Computed values

compound; symmetry; theory; result
hexagonal intermetallic Pd2Zn3In; P6/mmm; r²SCAN; bulk modulus 116 GPa
tetragonal intermetallic GdNpRu2; P4/mmm; r²SCAN; "states at the Fermi level per eV per atom of its element (Gd 5d) 0.41; states at the Fermi level per eV per atom of its element (Gd 4f) 0.027; states at the Fermi level per eV per atom of its element (Np 6d) 0.20; states at the Fermi level per eV per atom of its element (Np 5f) 1.32; states at the Fermi level per eV per atom of its element (Ru 4d) 0.55"
monoclinic RhSbTe4; P2/m; r2SCAN+rVV10; "interband ε2 (3 eV) 12; interband ε2 (5 eV) 4.9"
trigonal Hf3CN2; P-3m1; r²SCAN; "nearest neighbours (Hf–N) 2.26 Å; nearest neighbours (Hf–C) 2.27 Å"